Computed values

Os6Pb4O19 [I23] / r2SCAN, for the best-conducting or the mean polarisation / lowest plasmon energy (best-conducting or mean polarization) 10.84 eV